Computed values

optB88-vdW//r2SCAN+rVV10 gives the reaction Ru(EtCp)2 → C14H17Ru* + H* (by C-H scission; Ru(EtCp)2 = bis(ethylcyclopentadienyl)ruthenium) at a full inhibitor layer of trimethoxy(propyl)silane (bound by Si(nPr)(OMe)3 → SiC6H15O3* + ½ H2; 1.9 per nm²), less one molecule per cell, on bare Ru(0001) (1.57 nm² cell) (remark: not checked against measurements) a transition-state energy relative to the separated reactants of -1.10 eV, a surface reaction barrier starting from the adsorbed state of 0.03 eV, a change in transition-state energy due to the inhibitor (inhibited − uninhibited, most favorable site on each) of 0.57 eV and a reaction energy from the separated reactants to the adsorbed products of -1.80 eV.
optB88-vdW//r2SCAN+rVV10 gives the reaction [C3H8Si]H* + RuO4 → [C3H8Si]ORuO2(OH)* at a full inhibitor layer of (dimethylamino)trimethylsilane (bound by SiMe3(NMe2) + H* → SiC3H9* + C2H7N; 2.8 per nm²) on non-crystalline SiO₂ with 4.1 surface OH groups per square nanometer (1.45 nm² cell) (remark: not checked against measurements; an unconfirmed saddle; one patch of a glass that a learned potential made; the slab has a lower form) a transition-state energy relative to the separated reactants of 0.79 eV and a surface reaction barrier starting from the adsorbed state of 1.22 eV.
rev-vdW-DF2//r2SCAN+rVV10 gives the reaction N-H* + MoCp2H2 → N-MoH(C5H5)2* + H2 (MoCp2H2 = bis(cyclopentadienyl)dihydridomolybdenum) at a full inhibitor layer of acetylacetone (enol) (bound by Hacac + NH2* → C5H7O2* + NH3; 3.4 per nm²), less one molecule per cell, on amorphous Si3N4 with 4.3 NH2 and 4.3 NH per nm² (1.16 nm² cell) (remark: not checked against measurements; a spectator ligand has slipped on or left its metal; an unconfirmed saddle; its edge-sharing tetrahedra may be unusually reactive; one patch of a glass that a learned potential made; the slab has a lower form) a transition-state energy relative to the separated reactants of 2.68 eV, a surface reaction barrier starting from the adsorbed state of 3.35 eV and a change in transition-state energy due to the inhibitor (inhibited − uninhibited, most favorable site on each) of 0.85 eV.
optB88-vdW//r2SCAN+rVV10 predicts that the reaction Hf(OtBu)4 → Hf(OtBu)3* + OtBu* (Hf(OtBu)4 = tetrakis(tert-butoxo)hafnium) at a full inhibitor layer of acetic acid (bound by AcOH → C2H3O2* + ½ H2; 7.4 per nm²), less one molecule per cell, on W(110) (clean surface) (1.48 nm² cell) (remark: not checked against measurements; from a constrained structure, not a true saddle; the inhibitors move aside, over an unknown barrier) has a transition-state energy relative to the separated reactants of 4.86 eV, a surface reaction barrier starting from the adsorbed state of 5.75 eV and a change in transition-state energy due to the inhibitor (inhibited − uninhibited, most favorable site on each) of 7.28 eV.
optB88-vdW//r2SCAN+rVV10 gives the reaction O-H* + MoO2Cl2 → O-MoO2Cl* + HCl at a full inhibitor layer of acetic acid (bound by AcOH + OH* → C2H3O2* + H2O; 5.4 per nm²), less one molecule per cell, on non-crystalline Al₂O₃ with 7.2 surface OH groups per square nanometer (1.11 nm² cell) (remark: not checked against measurements; one patch of a glass that a learned potential made; the reference layer relaxed to a lower form; the slab has a lower form) a transition-state energy relative to the separated reactants of 0.20 eV, a surface reaction barrier starting from the adsorbed state of 1.33 eV, a reaction energy from the separated reactants to the adsorbed products of -0.36 eV and an overall energy change of reaction from isolated reactants to isolated products of 0.11 eV.
HSE06-D3(BJ)//r2SCAN+rVV10 gives the reaction O-[C3H9Si]* + Hf(OtBu)4 → O-Hf(OtBu)3* + [C3H9Si]OtBu (Hf(OtBu)4 = tetrakis(tert-butoxo)hafnium) at a full inhibitor layer of (dimethylamino)trimethylsilane (bound by SiMe3(NMe2) + H* → SiC3H9* + C2H7N; 2.5 per nm²) on non-crystalline HfO₂ with 6.7 surface OH groups per square nanometer (1.19 nm² cell) (remark: not checked against measurements; one patch of a glass that a learned potential made) a transition-state energy relative to the separated reactants of 1.18 eV, a reaction energy from the separated reactants to the adsorbed products of -0.38 eV and an overall energy change of reaction from isolated reactants to isolated products of -0.41 eV.
rev-vdW-DF2//r2SCAN+rVV10 gives the reaction O-H* + MoO2Cl2 → O-MoO2Cl* + HCl at a full inhibitor layer of butylphosphonic acid (bound by BuPO3H2 + OH* → PC4H10O3* + H2O; 4.7 per nm²), less one molecule per cell, on non-crystalline Ta₂O₅ with 4.7 surface OH groups per square nanometer (1.27 nm² cell) (remark: not checked against measurements; one patch of a glass that a learned potential made; the reference layer relaxed to a lower form; the slab has a lower form) a transition-state energy relative to the separated reactants of 0.95 eV, a surface reaction barrier starting from the adsorbed state of 1.94 eV, a change in transition-state energy due to the inhibitor (inhibited − uninhibited, most favorable site on each) of 2.08 eV, a reaction energy from the separated reactants to the adsorbed products of 0.11 eV and an overall energy change of reaction from isolated reactants to isolated products of 0.27 eV.